When CdSiN₂ [I4̄2d] is calculated with SOGGA, the volume is 11.7 Å³/atom.
We ran r²SCAN on spinel magnesium orthogermanate and found that its lowest optical phonon at the zone centre (negative if imaginary) is 217.9 cm⁻¹, its mean lattice thermal conductivity at 300 K is 35.16 W/(m K) and its mean lattice thermal conductivity at 300 K with a single isotope of each element is 36.75 W/(m K).